Crystal	Symmetry	System	Functional	Remark	Net magnetic moment [μB per atom]
(100) intermetallic Ir3Co surface	Imm2, orthorhombic	4.0 Å film	BEEF-vdW	-	0.71
Sc6MnAs2 (scandium manganese arsenide)	-	(10-10)-oriented film, about 12 Å thick (on the ordered crystal's own axes), with La for the outermost Sc	GGA-PBEsol	-	0.05
Pt4Ni	I4/m	(110) surface, 8.6 Å film	GGA-PBEsol	-	0.21
intermetallic Ni2Pd2Cu	Cmcm, orthorhombic	-	HSE	doubtful: the cell isn't fully relaxed	0.40